First-principles data

## wet-etch step in which aqueous OH⁻ breaks the Ge-O bond of the SiGe oxide model Ge(OH)$_3$-OSiH$_3$, 1 additional explicit water molecule(s), etchant 1 mol/L, associative pathway
LC-ωPBE-D3(BJ)/SMD//B3LYP-D4 results
remark: this method missed its lab check; with so few waters the separated reactants lie too high, so the etchant seems too reactive
free energy of the pre-reaction complex with respect to the isolated reactants at 25 °C: -22.6 kJ/mol
ΔG‡(TS1) relative to separated reactants (Ge–O formation + 2 H transfers, 25 °C): 8.2 kJ/mol
ΔG(separated reactants → intermediate adduct) at 25 °C: -47.0 kJ/mol
ΔG‡(TS2) with respect to the separated reactants for Ge–O bond scission at 25 °C: -14.6 kJ/mol
Gibbs free energy of the product complex relative to the separated reactants at 25 °C: -30.3 kJ/mol

## Si-Si bond cleavage in SiH$_2$(SiH$_3$)-SiH$_3$ (a cluster model of silicon) by OH⁻ in aqueous solution, 1 additional explicit water molecule(s), etchant 1 mol/L, associative pathway
LC-ωPBE-D3(BJ)/SMD//B3LYP-D4 results
remark: this method missed its lab check; with so few waters the separated reactants lie too high, so the etchant seems too reactive
free energy of the pre-reaction complex with respect to the isolated reactants at 25 °C: 26.9 kJ/mol
free energy of intermediate 1 (adduct) at 25 °C with respect to the separated reactants: 17.7 kJ/mol
Gibbs free energy of TS2 (Si–Si bond cleavage) relative to the separated reactants at 25 °C: 27.3 kJ/mol
Gibbs free energy of the second intermediate (bond cleaved, new group on the central atom) relative to the separated reactants at 25 °C: 23.6 kJ/mol
ΔG(TS3, H transfer) vs. separated reactants at 25 °C: 21.0 kJ/mol
Gibbs free energy of the product complex relative to the separated reactants at 25 °C: -65.6 kJ/mol

## cleavage of the Zr-O bond in Zr(OSiH$_3$)$_2$(OH)-OSiH$_3$ (a model cluster for Zr silicate) by aqueous HCl, microsolvated by 3 additional H2O, c(preassociated etchant) = 1 mol/L, entering ligand first adds to the metal center
r2SCAN-D4/SMD//B3LYP-D4 results
remark: this method missed its lab check; includes the metal's uptake of water; the metal may hold too few waters; forms with a further bridge, which can be much lower, were left out
free energy of the pre-reaction complex with respect to the isolated reactants at 25 °C: -63.8 kJ/mol
Gibbs free energy of the first transition state (Zr-Cl bond formation) relative to the separated reactants at 25 °C: -20.4 kJ/mol
G(first intermediate) − G(separated reactants) at 25 °C (intermediate with the bond intact and a new non-water group on the metal): -59.5 kJ/mol
ΔG(TS2, 3 H transfers) vs. separated reactants at 25 °C: -21.9 kJ/mol
Gibbs free energy change at 25 °C from the separated reactants to the second intermediate, with the bond intact and a new non-water ligand on the metal center: -29.4 kJ/mol
Gibbs energy ΔG of the Zr–O bond-breaking transition state TS3 at 25 °C referenced to infinitely separated reactants: -1.5 kJ/mol

## the aqueous oxidation of the Si-Si bond of SiF3-SiH2PH2 (a cluster model of phosphorus-doped silicon) by HO2⁻, 3 further explicit waters, etchant at 1 mol/L, multistep oxidation
LC-ωPBE-D3(BJ)/SMD//B3LYP-D4 results
remark: this method missed its lab check
free energy of the pre-reaction complex with respect to the isolated reactants at 25 °C: 18.3 kJ/mol
ΔG(separated reactants → intermediate adduct) at 25 °C: -53.9 kJ/mol
Gibbs energy of the second transition state relative to the separated reactants (2 Si-O bonds form, Si-Si breaks, O-O breaks and H transfer, 25 °C): -2.8 kJ/mol
Gibbs free energy of the product complex relative to the separated reactants at 25 °C: -601.2 kJ/mol

## the aqueous oxidation of the Si-H bond of SiH2(GeH3)-H (a cluster model of SiGe) by H2O2 with HF, 3 further explicit waters, etchant at 1 mol/L, its parts already together, multistep oxidation
r2SCAN-D4/SMD//B3LYP-D4 results
remark: this method missed its lab check
free energy of the pre-reaction complex with respect to the isolated reactants at 25 °C: 26.9 kJ/mol
ΔG‡(TS1) relative to separated reactants (Si–O formation + 4 H transfers, 25 °C): 100.1 kJ/mol
ΔG(separated reactants → intermediate adduct) at 25 °C: 91.4 kJ/mol
ΔG‡ of TS2 measured from the separated reactants at 25 °C (H–O formation with Si–H and O–O scission): 96.5 kJ/mol
Gibbs free energy of the product complex relative to the separated reactants at 25 °C: -396.0 kJ/mol

## Si-C bond breaking by the HF/H$_3$O⁺ pair in the water-solvated Si(OH)$_2$F-CH$_3$ cluster model of a low-dielectric-constant organosilicate, associative reaction path, 1 M etchant as a preformed complex, 3 added explicit waters
ωB97M-V/SMD//B3LYP-D4 results
remark: this method missed its lab check
free energy of the pre-reaction complex with respect to the isolated reactants at 25 °C: 26.2 kJ/mol
Gibbs free energy of the first transition state (Si-F bond formation and H transfer) relative to the separated reactants at 25 °C: 57.0 kJ/mol
ΔG(separated reactants → intermediate adduct) at 25 °C: 42.4 kJ/mol
Gibbs free energy of TS2 (Si–C bond cleavage with H transfer) relative to the separated reactants at 25 °C: 150.1 kJ/mol
Gibbs free energy of the product complex relative to the separated reactants at 25 °C: -78.0 kJ/mol

## cleavage of the Si–O bond by aqueous OH⁻ in the Si(OH)$_2$F-OSiH$_3$ cluster model of SiO$_2$, 4 additional explicit H₂O, etchant at 1 mol L⁻¹, associative reaction path
LC-ωPBE-D3(BJ)/SMD//B3LYP-D4 results
remark: this method missed its lab check
free energy of the pre-reaction complex with respect to the isolated reactants at 25 °C: -31.5 kJ/mol
ΔG‡(TS1) relative to separated reactants (Si–O formation + 2 H transfers, 25 °C): 29.9 kJ/mol
ΔG(separated reactants → intermediate adduct) at 25 °C: -21.4 kJ/mol
ΔG‡(TS2) with respect to the separated reactants for Si–O bond scission at 25 °C: 16.6 kJ/mol
Gibbs free energy of the product complex relative to the separated reactants at 25 °C: -18.6 kJ/mol

## the aqueous cleavage of the Si-N bond of Si(NHSiH3)(NH2)2-NHSiH3 (a cluster model of silicon nitride) by HF with H3PO4, 3 further explicit waters, etchant at 1 mol/L, its parts already together, associative path
PBE0-D3(BJ)/SMD//B3LYP-D4 results
remark: this method missed its lab check
free energy of the pre-reaction complex with respect to the isolated reactants at 25 °C: -16.4 kJ/mol
Gibbs free energy of the first transition state (Si-F bond formation) relative to the separated reactants at 25 °C: 5.4 kJ/mol
free energy of intermediate 1 (adduct) at 25 °C with respect to the separated reactants: -77.7 kJ/mol
relative free energy of TS2 at 25 °C (Si-O bond formation, separated reactants taken as zero): -35.0 kJ/mol
G$_{rel}$ of intermediate 2 (adduct, 25 °C, reference: reactants at infinite separation): -54.5 kJ/mol
TS3 Gibbs energy vs. free reactants (2 H transfers, 25 °C): -49.0 kJ/mol

## TiF$_3$-NHTi(OH)$_3$ + H2O reaction (aq, Ti–N cleavage, cluster model of oxidized Ti nitride surface), hydrolysis in pure water, 3 additional explicit water molecules
PBE0-D3(BJ)/SMD//B3LYP-D4 results
remark: this method missed its lab check; includes the metal's uptake of water; the metal may hold too few waters; forms with a further bridge, which can be much lower, were left out
free energy of the pre-reaction complex with respect to the isolated reactants at 25 °C: -69.4 kJ/mol
Gibbs energy of activation Δ‡G from separated reactants (titanium–nitrogen bond cleavage, T = 25 °C): -35.3 kJ/mol
Gibbs free energy of the product complex relative to the separated reactants at 25 °C: -127.1 kJ/mol

## OH⁻ attack on the Si–N bond of Si(SiH$_3$)$_3$–NHSiH$_3$ (SiRN cluster model) in water, 3 additional explicit H₂O, etchant at 1 mol L⁻¹, associative reaction path
ωB97M-V/SMD//B3LYP-D4 results
remark: this method missed its lab check
free energy of the pre-reaction complex with respect to the isolated reactants at 25 °C: 29.8 kJ/mol
Gibbs free energy of the first transition state (Si-O bond formation) relative to the separated reactants at 25 °C: 38.4 kJ/mol
ΔG(separated reactants → intermediate adduct) at 25 °C: 17.1 kJ/mol
free energy of the second transition state (Si–N bond breaking and hydrogen transfer) with respect to the isolated reactants at 25 °C: 59.9 kJ/mol
Gibbs free energy of the product complex relative to the separated reactants at 25 °C: -24.0 kJ/mol

## wet-etch reaction in which liquid water breaks the Si-Si bond of silicon modeled as a Si(SiH$_3$)(OH)$_2$-SiH$_3$ cluster, associative pathway in pure water, 6 extra explicit H2O
PBE0-D3(BJ)/SMD//B3LYP-D4 results
remark: this method missed its lab check
free energy of the pre-reaction complex with respect to the isolated reactants at 25 °C: 1.3 kJ/mol
free energy of intermediate 1 (adduct) at 25 °C with respect to the separated reactants: 68.9 kJ/mol
Gibbs free energy of TS2 (Si–Si bond cleavage) relative to the separated reactants at 25 °C: 75.6 kJ/mol
Gibbs free energy of the second intermediate (bond cleaved, new group on the central atom) relative to the separated reactants at 25 °C: 54.8 kJ/mol
ΔG(TS3, H transfer) vs. separated reactants at 25 °C: 55.7 kJ/mol
Gibbs free energy of the product complex relative to the separated reactants at 25 °C: -83.4 kJ/mol

## aqueous oxidation of the Si-H bond of Si(GeH$_3$)$_3$-H (a SiGe cluster model) by H$_2$O$_2$ with NH$_3$, 3 more explicit waters, c(etchant) = 1 mol/L, etchant preassembled, oxidation in multiple steps
ωB97M-V/C-PCM//B3LYP-D4 results
remark: this method missed its lab check
free energy of the pre-reaction complex with respect to the isolated reactants at 25 °C: 42.7 kJ/mol
Gibbs free energy of the first transition state (Si-O bond formation) relative to the separated reactants at 25 °C: 71.1 kJ/mol
ΔG(separated reactants → intermediate adduct) at 25 °C: 52.9 kJ/mol
Gibbs free energy of the product complex relative to the separated reactants at 25 °C: -378.3 kJ/mol

## wet-etch step cleaving the Ge-H bond of GeH(SiH$_3$)$_2$-H (SiGe cluster model) with HF$_2$⁻ and NH$_4$⁺ in water, 3 more waters included explicitly, 1 mol dm⁻³ etchant with its components already associated, proceeds directly with no adduct
r2SCAN-D4/SMD//B3LYP-D4 results
remark: this method missed its lab check
free energy of the pre-reaction complex with respect to the isolated reactants at 25 °C: 26.8 kJ/mol
Gibbs energy of activation Δ‡G from separated reactants (germanium–fluorine bond formation, germanium–hydrogen bond cleavage and hydrogen transfer, T = 25 °C): 119.6 kJ/mol
Gibbs free energy of the product complex relative to the separated reactants at 25 °C: 24.2 kJ/mol

## aqueous GeH(SiH$_3$)$_2$-OH + F⁻ reaction (Ge–O cleavage, SiGe cluster model), 3 additional explicit H₂O, etchant at 1 mol L⁻¹, associative reaction path
LC-ωPBE-D3(BJ)/SMD//B3LYP-D4 results
remark: this method missed its lab check
free energy of the pre-reaction complex with respect to the isolated reactants at 25 °C: 28.2 kJ/mol
ΔG(separated reactants → intermediate adduct) at 25 °C: 49.7 kJ/mol
Gibbs free energy of the product complex relative to the separated reactants at 25 °C: 94.0 kJ/mol

## aqueous reaction of HF with Si(OH)$_3$–NH$_2$ (a molecular model of silicon nitride) to cleave the Si–N linkage, 1 additional explicit water molecule(s), etchant 1 mol/L, associative pathway
LC-ωPBE-D3(BJ)/SMD//B3LYP-D4 results
remark: this method missed its lab check
free energy of the pre-reaction complex with respect to the isolated reactants at 25 °C: 8.3 kJ/mol
Gibbs free energy of the first transition state (Si-F bond formation) relative to the separated reactants at 25 °C: 30.5 kJ/mol
ΔG(separated reactants → intermediate adduct) at 25 °C: -51.6 kJ/mol
ΔG‡(TS2) with respect to the separated reactants for Si–N bond scission at 25 °C: -27.3 kJ/mol
Gibbs free energy of the product complex relative to the separated reactants at 25 °C: -47.2 kJ/mol

## SiH(SiH$_3$)F-SiH$_3$ + ClO⁻ reaction in water (Si–Si bond oxidation, silicon cluster model), 1 M etchant, +3 explicit H2O, multi-step oxidation
PBE0-D3(BJ)/SMD//B3LYP-D4 results
remark: this method missed its lab check
free energy of the pre-reaction complex with respect to the isolated reactants at 25 °C: 23.3 kJ/mol
ΔG(separated reactants → intermediate adduct) at 25 °C: 2.0 kJ/mol
Gibbs energy of the second transition state relative to the separated reactants (Si-O forms, Si-Si breaks and O-Cl breaks, 25 °C): 25.9 kJ/mol
Gibbs free energy of the product complex relative to the separated reactants at 25 °C: -463.3 kJ/mol